Computed values

formula	space group	theory	net spin moment [μB/atom]
CrO	C2	r2SCAN+U	0.0